PdBi in P63/mmc
functional: r2SCAN meta-GGA
bulk modulus: 100 GPa